When PaPuO6 (space group I4/m) is calculated with r2SCAN, the net spin moment is 0.00 μB per atom.
When C15H11Br2MnN3 (space group C2/c) is calculated with r2SCAN+rVV10, the net spin moment is 0.00 μB per atom.
We ran r2SCAN+rVV10 on Zn4MnSe5 (space group I-4) and found that its net spin moment is 0.00 μB per atom.
We ran r2SCAN+U on GdMn3V4O12 (space group R-3) and found that its net spin moment is 1.35 μB per atom.
When La6YGa2 (space group C2/m) is calculated with r2SCAN, the net spin moment is 0.00 μB per atom.
When Ba2NpTiO6 (space group Fm-3m) is calculated with r2SCAN, the net spin moment is 0.00 μB per atom.
When LaFe9Si4 (space group I4/mcm) is calculated with r2SCAN, the net spin moment is 1.55 μB per atom.
We ran r2SCAN on Nb2Co3Ir3 (space group Pm) and found that its net spin moment is 0.00 μB per atom.
When TlHgMnCl5 (space group C2/c) is calculated with r2SCAN+U+rVV10, the net spin moment is 0.00 μB per atom.
We ran r2SCAN on Y3Rh8Pd (space group R3m) and found that its net spin moment is 0.05 μB per atom.
We ran r2SCAN on Sc8PtZn2 (space group C2/m) and found that its net spin moment is 0.13 μB per atom.
We ran r2SCAN+rVV10 on HgNiPaSe3 (space group P-1) and found that its net spin moment is 0.00 μB per atom.
When Ca2LaUO6 (space group Pc) is calculated with r2SCAN+U, the net spin moment is 0.10 μB per atom.
We ran r2SCAN+U+rVV10 on K3Tl3NiBr8 (space group R-3m) and found that its net spin moment is 0.00 μB per atom.
When cesium tetrachloroferrate(III) (space group Pnma) is calculated with r2SCAN+U+rVV10, the net spin moment is 0.00 μB per atom.
We ran r2SCAN on W2Cr4Al3C3 (space group C2/c) and found that its net spin moment is 0.00 μB per atom.